DFT results

a-InGaZnO₄ surface at a coverage of 6.9 OH/nm², band of the O-H stretch of weakly hydrogen-bonded OH bonded to Ga and In (one mode per cell) at the reacting site after the step O-H* + Si2Cl6 → O-Si(SiCl3)Cl2* + HCl (SiCl3 = trichlorosilyl), cell area 1.2 nm² | r2SCAN+rVV10 (remark: such values missed their lab check in r2SCAN+rVV10; one small patch, and a learned potential made the glass; the product may have lower forms; rough for a hydrogen-bonded group) | anharmonic frequency (Morse estimate): 3515 cm^-1
hydroxylated (101) face of α-cristobalite SiO₂ with 4.9 OH nm⁻² present as single silanols, band of the O-H stretch of hydrogen-bonded OH bonded to Si (one mode per cell) at the reacting site before the step Hf-O-H* + SiMe3(NMe2) → Hf-O-SiMe3* + HNMe2 (earlier: HfCl4 binds at O-H and loses Cl as HCl, then H2O replaces the grafted group's Cl with OH, releasing HCl (three times)), cell area 1.6 nm² | r2SCAN+rVV10 (remark: such values missed their lab check in r2SCAN+rVV10; rough for a hydrogen-bonded group) | anharmonic frequency (Morse estimate): 3067 cm^-1